r2SCAN molecular dynamics predicts that the recoil ejection of OH from the surface of hydroxylated monoclinic HfO2(001), with 7.6 bridging OH per nm² (center-of-mass impulse on OH along the outward normal, with its O atom 0.51 Å below the highest atom and 2 O-Hf bonds to the substrate, cell area 1.06 nm², T = 0 K) (remark: not checked against measurements; the threshold for a recoil of one of its atoms alone could be quite different) has a recoil energy threshold of 7.63 eV and a threshold recoil energy normalized to the frozen-atom removal energy of 1.25.
r2SCAN molecular dynamics gives the recoil ejection of F from the surface of rearranged form of amorphous SiO2 with F (kick along the outward normal to the F atom, which has 1 F-Si bond to the surface and is outermost, 1.45 nm² cell at 0 K) (remark: not checked against measurements; a learned potential made the glass) a recoil energy threshold of 8.57 eV and a threshold recoil energy normalized to the frozen-atom removal energy of 1.21.